First-principles data

## tetragonal Be₂SnSiAs₄ (I4̄), -1.6% (110) biaxial strain
PET-OMat-S (machine-learned potential) results
volume per atom: 20.5 Å3/atom

## Ba3CaFe2O9 (P-3m1)
r2SCAN meta-GGA results
remark: not the ground state
volume per atom: 13.1 Å3/atom

## tetragonal Ti₂Pd₂Zn₂InAl (P4̄m2)
PET-OMat-S (machine-learned potential) results
volume per atom: 16.0 Å3/atom

## triclinic HfZrS₂Se₂ (P1)
r2SCAN+rVV10 results
volume per atom: 24.0 Å3/atom